Simulation summary

formula & space group & system & experiment & theory & remark & result \\
\hline
orthorhombic Pb2HfTiO6 & Pmm2 & fluorine atom occupying an oxygen lattice site (F_O) (next to 1 Hf), x_F = 8.33% & - & vdW-DF-cx & - & total spin magnetic moment of the cell 0.917 Bohr magnetons; largest single-site spin moment (m_max) 0.406 Bohr magnetons \\
ordered BiBr2.5Cl0.5 & - & free-standing 2D crystal & - & WC & doubtful: it includes the strain energy of another functional's geometry & mixing enthalpy ΔH_mix with respect to BiBr3 and BiCl3 in the same 2D structure 0.551 meV/atom \\
Na4TlCl4Br & R-3m & (11-20) surface, 4.1 Å film & - & PBEsol & - & IP 6.3 eV \\
monoclinic ordered Hf0.5Zr0.5S2 & P2/m & free-standing 2D crystal, 1L nanosheet & - & PBEsol & - & IP 6.4 eV \\
orthorhombic ZrNBr & Pmmn & free-standing 2D crystal, 1L nanosheet & - & LDA & - & computed direct gap Eg,dir 1.698 eV \\
wurtzite AlN & P63mc & (10-10) surface, 8.1 Å film & AlN (P63mc): ionisation energy 9.5 eV (air-exposed epitaxial film, unchanged after sputter and anneal, synchrotron ARUPS) & LDA & - & IP 5.9 eV \\
monoclinic ordered Mg0.5Hg0.5I2 & P21/m & neutral iodine-on-mercury antisite defect (I_Hg), supercell of 24 atoms & - & PBE+D3(BJ) & - & mean outward displacement of first-shell atoms from the defect site 0.163 Å; maximum displacement of a host atom from its unrelaxed position 0.917 Å \\
TiGeO4 & Cmmm & neutral Ge vacancy, 24-atom cell & - & r2SCAN & - & total spin magnetic moment of the cell 4 Bohr magnetons; largest single-site spin moment (m_max) 0.945 Bohr magnetons \\
orthorhombic NaMnH4 (0 1 0) & Cmmm & 6.8 Å thick & - & PBE & - & workfunction 4.5 eV \\
SnPb3S2Se2 & - & sheet & - & rSCAN & - & computed band gap 1.6 eV \\
tetragonal ordered Ge0.5Si2.5N4 & I-4 & - & - & HSE06@PBE & - & computed widest band gap in the vicinity of the Fermi level 5.176 eV; computed energy gap between occupied and unoccupied states 5.176 eV \\
Ti2SiGe & Pmmm & Al substituting for Si, 25% Al & - & PBE & - & density of electronic states g(E) within roughly 0.4 eV on either side of the Fermi level 0.659 states/eV per atom \\
MgAg3 & - & film, in (111) orientation,, ~9 Å thick, outermost Ag replaced by Li & - & PBEsol & - & mean nearest-neighbor separation 2.777 Å; thickness between the outermost atoms 7.056 Å; first-neighbor distance from a substitutional site to the film's host atoms 2.762 Å \\
TaMoS4 & P-6m2 & neutral S vacancy (next to 3 Ta), 24-atom cell & - & PBE+D3(BJ) & - & mean outward displacement of first-shell atoms from the defect site 0.142 Å; maximum displacement of a host atom from its unrelaxed position 0.303 Å \\
HfZrTi2O8 & P422 & - & - & PBEsol+U & - & V/N 10 Å³ per atom \\
CoFe & - & film, in (110) orientation,, ~8 Å thick, outermost Fe replaced by Ti & - & PBE & - & density of electronic states g(E) within roughly 0.2 eV on either side of the Fermi level 0.685 states/eV per atom; electron spin polarization in an energy window around EF -20.49 %; largest single-site spin moment (m_max) 2.738 Bohr magnetons \\